{"compound": "pristine Ru(0001)", "system": "surface Ru atom (bonded to 9 Ru, and to C of the adsorbate; level with the adsorbate-free surface's top heavy atom; one of 9 alike) beside the adsorbed product of the step AlMe2* → AlMe* + Me* (earlier: AlMe3 monomer dissociates at its bond to Me), adsorbed at a surface density of 0.99 × 10¹⁴ per cm²", "method": "r2SCAN+rVV10", "remark": "one Me had left the Al atom beforehand, which the equation doesn't show; the product may have lower forms", "smallest bond length d(Ru–Ru) [Å]": 2.58, "max. Ru-Ru bond distance [Å]": 2.75, "bond length between surface Ru and adsorbate C [Å]": 2.29}